First-principles data

| formula | method | remark | result |
|---|---|---|---|
| melt-quenched amorphous Sn–Zn–O (24.2 at.% Sn, 13.6 at.% Zn and 62.1 at.% O) | r²SCAN | a learned potential made the glass | static dielectric constant 14.3 |
| amorphous Ge31Si27B23P19 oxide | r²SCAN+rVV10 | a learned potential made the glass | density 2.777 g/cm³; Young's modulus 50.1 GPa; mean coordination of the cations 3.87; mean bond length 1.607 Å; formation energy -2.32 eV/atom |
| amorphous C80Si20 at 2.599 g/cm³ | r²SCAN+rVV10 | a learned potential made the glass | Young's modulus 282 GPa; mean coordination 3.48; mean bond length 1.674 Å; formation energy 0.553 eV/atom; pressure 0.69 GPa |
| melt-quenched amorphous Ge–Ba–Nb–O (24.6 at.% Ge, 5.9 at.% Ba, 4.2 at.% Nb and 65.4 at.% O) | r²SCAN | a learned potential made the glass | static dielectric constant 9.31 |
| melt-quenched amorphous B–Ca–Si–O (21.9 at.% B, 12.8 at.% Ca, 6.6 at.% Si and 58.8 at.% O) | r²SCAN | a learned potential made the glass | static dielectric constant 6.76 |
| melt-quenched amorphous Si–Mg–Zr–O (22.7 at.% Si, 7.9 at.% Mg, 5.4 at.% Zr and 64 at.% O) | r²SCAN+rVV10 | a learned potential made the glass | density 2.910 g/cm³; Young's modulus 80.9 GPa; mean coordination of the cations 4.38; mean bond length 1.806 Å; formation energy -3.06 eV/atom |
| a-Ni₄Si | r²SCAN | a learned potential made the glass | density 8.112 g/cm³; mean coordination 12.2; mean bond length 2.465 Å; formation energy -0.230 eV/atom |
| melt-quenched amorphous Hf–Pb–O (29.8 at.% Hf, 5.3 at.% Pb and 64.9 at.% O) | r²SCAN | a learned potential made the glass | static dielectric constant 19.7 |
| melt-quenched amorphous SiSbSe (atomic ratio Si:Sb:Se = 11:13:76) | r²SCAN with HSE06's shift | a learned potential made the glass; this method failed a lab check: Tauc gap, between like materials | theoretical Tauc gap 1.48 eV |
| melt-quenched amorphous Sn–Al–O (27.6 at.% Sn, 6.9 at.% Al and 65.5 at.% O) | r²SCAN | a learned potential made the glass | static dielectric constant 14.7 |
| melt-quenched amorphous GeAsSe (atomic ratio Ge:As:Se = 24:35:41) | r²SCAN with HSE06's shift | a learned potential made the glass; this method failed a lab check: Tauc gap, between like materials | theoretical Tauc gap 1.21 eV |
| melt-quenched amorphous Zr–Ti–Nb–Te–O (21.1 at.% Zr, 2.6 at.% Ti, 2 at.% Nb, 7.3 at.% Te and 67 at.% O) | r²SCAN+rVV10 | a learned potential made the glass | density 5.287 g/cm³; Young's modulus 105 GPa; mean coordination of the cations 5.83; mean bond length 2.086 Å; formation energy -3.01 eV/atom |
| melt-quenched amorphous GeTeSe (atomic ratio Ge:Te:Se = 50:19:31) | r²SCAN with HSE06's shift | a learned potential made the glass; this method failed a lab check: Tauc gap, between like materials | theoretical Tauc gap 0.619 eV |
| amorphous Si45N21C18H16 at 2.093 g/cm³ | r²SCAN with HSE06's shift | a learned potential made the glass; this method failed a lab check: refractive index | refractive index at 633 nm 2.258 |
| amorphous Al54La46 oxynitride with 38% N | r²SCAN | a learned potential made the glass | static dielectric constant 19.1 |
| melt-quenched amorphous B–Ca–O (27.2 at.% B, 16 at.% Ca and 56.8 at.% O) | r²SCAN+rVV10 | a learned potential made the glass | density 2.600 g/cm³; Young's modulus 57.8 GPa; mean coordination of the cations 4.43; mean bond length 1.945 Å; formation energy -2.89 eV/atom |